DFT results

| Crystal | Symmetry | Theory | Result |
|---|---|---|---|
| C₁₂H₈BrCuN₂ | P1̄ | r2SCAN+rVV10 | electron effective mass for density of states calculations 8.4 m0; Nc at 300 K 6.1e+20 per cm³; energy separation to the next conduction band 0.00 eV; mh* 7.6 m0; mh* (DOS) 7.0 m0; valence band effective density of states Nv at 300 K 4.6e+20 per cm³ |
| SrVHTeO₆ | P2₁/c | r2SCAN | electron effective mass for density of states calculations 8.8 m0; Nc at 300 K 6.5e+20 per cm³; energy separation to the next conduction band 0.00 eV; mh* 7.3 m0; mh* (DOS) 13 m0; valence band effective density of states Nv at 300 K 1.2e+21 per cm³ |
| Sr₂MnNbO₆ | C2/c | r2SCAN+U | electron effective mass for density of states calculations 3.4 m0; Nc at 300 K 1.6e+20 per cm³; energy distance to the next-lowest conduction band with the same spin orientation 0.39 eV; mh* 1.2 m0; mh* (DOS) 1.2 m0; valence band effective density of states Nv at 300 K 3.3e+19 per cm³ |
| C₂₈H₁₈Br₄CoF₂N₂O₂ | C2 | r2SCAN+rVV10 | electron effective mass for density of states calculations 6.6 m0; Nc at 300 K 4.2e+20 per cm³; energy distance to the next-lowest conduction band with the same spin orientation 0.41 eV; energy separation to the opposite-spin conduction band minimum 0.38 eV; mh* (DOS) 12 m0; valence band effective density of states Nv at 300 K 9.8e+20 per cm³ |
| Rb2Al2Si3O10 | Fdd2 | r2SCAN | electron effective mass for density of states calculations 0.48 m0; Nc at 300 K 8.3e+18 per cm³; energy separation to the next conduction band 1.69 eV; mh* 4.3 m0; mh* (DOS) 4.2 m0; valence band effective density of states Nv at 300 K 2.1e+20 per cm³ |
| KTlZnBr₄ | P2₁/m | r2SCAN+rVV10 | electron effective mass for density of states calculations 1.2 m0; Nc at 300 K 3.2e+19 per cm³; energy separation to the next conduction band 0.31 eV; mh* 1.9 m0; mh* (DOS) 3.0 m0; valence band effective density of states Nv at 300 K 1.3e+20 per cm³ |
| Cu₂MgSiSe₂S₂ | C2 | r2SCAN | electron effective mass for density of states calculations 0.22 m0; Nc at 300 K 2.7e+18 per cm³; energy separation to the next conduction band 0.40 eV; mh* 1.2 m0; mh* (DOS) 2.0 m0; valence band effective density of states Nv at 300 K 7e+19 per cm³ |
| BaSi2-type SrGe₂ | - | r2SCAN | electron effective mass for density of states calculations 1.3 m0; Nc at 300 K 3.9e+19 per cm³; energy separation to the next conduction band 0.00 eV; mh* 0.32 m0; mh* (DOS) 0.58 m0; valence band effective density of states Nv at 300 K 1.1e+19 per cm³ |
| BaInVF₆ | P3m1 | r2SCAN+U | electron effective mass for density of states calculations 10 m0; Nc at 300 K 8.4e+20 per cm³; energy distance to the next-lowest conduction band with the same spin orientation 1.93 eV; energy separation to the opposite-spin conduction band minimum 1.17 eV; mh* 5.1 m0; mh* (DOS) 8.3 m0 |
| Rb₂NpPuBr₈ | P1̄ | r2SCAN+rVV10 | electron effective mass for density of states calculations 14 m0; Nc at 300 K 1.3e+21 per cm³; energy distance to the next-lowest conduction band with the same spin orientation 0.08 eV; mh* (DOS) 12 m0; valence band effective density of states Nv at 300 K 1e+21 per cm³; energy offset ΔE to the next same-spin valence band 0.15 eV |
| LiPbBrF₂ | Cmcm | r2SCAN | electron effective mass for density of states calculations 1.0 m0; Nc at 300 K 2.7e+19 per cm³; energy separation to the next conduction band 0.38 eV; mh* 2.1 m0; mh* (DOS) 4.1 m0; valence band effective density of states Nv at 300 K 2.1e+20 per cm³ |
| 3R-AgRhO₂ | - | r2SCAN | electron effective mass for density of states calculations 1.6 m0; Nc at 300 K 5.3e+19 per cm³; energy separation to the next conduction band 2.10 eV; mh* 2.1 m0; mh* (DOS) 8.5 m0; valence band effective density of states Nv at 300 K 6.2e+20 per cm³ |